First-principles data

(102) TB in monoclinic ZrO2
functional: r²SCAN
shortest O–O interatomic distance: 2.53 angstrom
smallest O-Zr interatomic separation: 2.02 angstrom
shortest Zr–Zr interatomic distance: 3.18 angstrom

β-Ga2O3 (C2/m) with Ce on 4.17% of the Ga sites (1.6×10²¹ cm⁻³), periodic array of neutral dopants, site beside 6 O, at the undoped r2SCAN lattice, site symmetry m, no spin-orbit coupling
functional: r²SCAN
remark: not checked against measurements; dopant states pin the Fermi level, so the carrier count is an estimate
Fermi level position with respect to the conduction band edge (E_F − E_c): 0.543 eV

[ZnF2(OH)(H2O)]⁻ in aqueous solution, singlet tetrahedral complex
functional: ωB97M-V/SMD//B3LYP-D4 with 12 explicit outer waters
total intrinsic atomic orbital (IAO) charge on the outer waters: -0.28 e

RuSi in Pm-3m, cubic, freestanding 0.78-nm-diameter nanowire oriented along the [110] direction, wire stoichiometry Ru8Si8, 16 atoms in the 1D unit cell
functional: PBEsol on rescaled r2SCAN geometries
highest atom-resolved magnetic moment: 0.17 μ_B
minimum atomic magnetic moment m_min (negative when opposite to the largest moment): -0.01 μ_B
Σμ_i over all atoms in the 16-atom cell: 0.92 μ_B